Computed values

rev-vdW-DF2 run on trisilylamine adsorbed on bare Cu(111), coverage 1.14 per nm², intact (remark: the same calculation in r2SCAN+rVV10 missed its lab check) finished: ΔE_ads (negative means binding) = -0.73 eV
PBE0-D3(BJ) run on gas-phase reaction IrF5 + NH3 → IrF4(NH2) + HF (remark: not checked against measurements; the reactants first form a complex; the products need a change of spin; the barrier from the reactants' complex may be much higher) finished: one-step enthalpic barrier at 298 K, measured from the isolated reactants = -118.1 kJ/mol, activation entropy at 298 K and 1 bar for a single step, relative to separated reactants = -165 J/(mol K)